First-principles data

PBEsol run on TiFe2Al (No. 225), (1 1 0) face, 6.1-Å-thick slab finished: electronic DOS in a window of about ±0.2 eV centered on the Fermi energy = 1.128 states/eV per atom, spin polarisation of the electronic states near the Fermi level = -34.52 %, max. atomic spin moment ms = 1.467 μ_B
PBEsol run on Cs3IrF6 (No. 12), (0 1 0) face, 9.6-Å-thick slab finished: ionization energy = 3.6 eV